Computed values

| formula | symmetry | system | theory | calculated minimum direct energy gap [eV] |
|---|---|---|---|---|
| monoclinic ordered Mg0.375Zn0.625S | Pm, No. 6 | under biaxial strain of +2% in the (100) plane, other dimensions fixed | HSE06@PBE | 3.305 |